Calculated properties

HSE06@PBE predicts that Si₂GeO₆ (space group #21) has a theoretical band gap of 6.7 eV.
PET-OMAD-S (machine-learned potential) predicts that K₂Be₂AsBi (space group #187) has an atomic volume of 25 Å³ per atom.
MACE-MPA-0+D3(BJ) (machine-learned potential) predicts that ordered GaTe₀.₅Se₀.₅ (space group #187) has an atomic volume of 27 Å³ per atom.
revPBE predicts that InAl₂N₃ (space group #8) has a theoretical minimum direct band gap of 1.627 eV.
PBE+D4 gives ordered AlP₀.₅Sb₀.₅ (space group #156) (ε_[11-20] = -3%, uniaxial) an energy relative to the unstrained structure of 7.268 meV per atom and an applied uniaxial stress (σ > 0 for tension) of -3.237 GPa.
PBEsol gives LaBiAl₂O₆ (space group #132) an electron effective mass m* of 0.46 m₀.
PET-OMAD-S (machine-learned potential) predicts that YSc₂Ga₃N₆ (space group #156) has a lowest optical phonon frequency at Γ (imaginary shown as negative) of -92.90 cm^-1.
PBE+U predicts that LiV₃Zn₂O₈ (space group #12) has a net spin moment of 0.3 μ_B/atom.